Calculated properties

- bare Rh(111) surface, reaction BuSH → SBu* + H* (by S-H scission; BuSH = butanethiol), slab cell with a surface area of 0.99 nm²: optB88-vdW//r2SCAN+rVV10 (remark: not checked against measurements; its electronic state is in doubt; r2SCAN+rVV10's magnetism here may be an artefact) ΔE_rxn (separated reactants → adsorbed products, surface annealed) -2.62 eV
- amorphous SiO2 with 4.1 OH per nm², diethyl sulfide adsorbed, 1.45 nm² cell, gas at 10 Pa: transition-state theory on HSE06-D3(BJ)//r2SCAN+rVV10 (remark: not checked against measurements; one patch of a glass that a learned potential made; the slab has a lower form) lg θ_eq for molecular adsorption at 250 °C, with no reactions considered -2.2